- film of Pm-3m BaZrO3(110) on F-43m BAs(110): r²SCAN+rVV10 separation work 1.48 J/m², shortest interatomic distance across the interface 1.42 Å, interface dipole Δ -2.54 eV
- film of P-3m1 Ta2C(01-11) on F-43m ZnS(110): r²SCAN+rVV10 shortest interatomic distance across the interface 2.13 Å, interface dipole Δ 0.189 eV
- film of R-3m NaYS2(10-11) on Pnma MoO3(100): r²SCAN+rVV10 separation work 0.336 J/m², shortest interatomic distance across the interface 2.15 Å, interface dipole Δ -1.27 eV
- GeH on SnSe2: r²SCAN+rVV10 with HSE06 band edges (remark: unreliable, as it has next to no gap) barrier height for electrons going from the bottom layer to the top layer 1.56 eV
- P-3m1 HfS2(0001) on P42/nmc HfO2(101): r²SCAN+rVV10 separation work 0.450 J/m², shortest interatomic distance across the interface 3.12 Å, interface dipole Δ -0.711 eV
- NiSi/GaSb(001) contact: r²SCAN areal energy density of the interface 1.23 J/m²
- Pm-3n W(100) on top of P-421m AgYTe2(001): r²SCAN+rVV10 with HSE06 band edges (remark: this method failed a lab check: a barrier's change between two metals on one substrate) electron barrier height 0.541 eV, hole barrier height 0.896 eV
- film of R-3c AlF3(0001) on P4/mmm Ca3BN3(110), fit 2: r²SCAN+rVV10 separation work 1.54 J/m², shortest interatomic distance across the interface 1.79 Å, interface dipole Δ 2.72 eV
- film of Fm-3m Pt(110) on Cmc21 Ge2ON2(110): r²SCAN+rVV10 shortest interatomic distance across the interface 1.99 Å, interface dipole Δ -0.180 eV
- interface between a-Si0.8Zn0.2O1.8 and 4H-SiC: dielectric-dependent PBE0 (remark: a learned potential made the glass) calculated E_g of the dielectric 8.28 eV
- film of P-3m1 Ta2C(01-11) on P-4m2 InGaSb2(100) [zincblende (110)]: r²SCAN+rVV10 (remark: this method failed a lab check: work of separation) separation work 1.77 J/m²
- P4/mmm TiAl(101) on top of Pbcn AlTaO4(010): r²SCAN+rVV10 with HSE06 band edges (remark: this method failed a lab check: a barrier's change between two metals on one substrate) electron barrier height 0.359 eV, hole barrier height 4.62 eV